We ran r2SCAN on a Ga atom (neighbours O at 1.84, 1.87, 1.92, 2.07 and 2.09 Å; nearest metal Ga at 3.08 Å; 2.52 Å from the defect) at interstitial H (charge +1; as a hydroxyl; nearest metals Ga at 2.4 Å, Ga at 2.5 Å, Ga at 2.5 Å, Ga at 2.6 Å and Zn at 2.8 Å) in low-density amorphous structure of InGaZnO4 at 5.24 grams per cubic centimetre (remark: not checked against measurements; a learned potential made the glass; without the cell's charged background, about 0.2 eV higher per unit of positive charge; with the core hole its sign may differ) and found that its initial-state gallium 1s core-electron binding energy minus its mean value in the film without defects is 0.62 eV and its initial-state ΔBE(Ga 1s) vs. the same atom without the defect is 0.45 eV.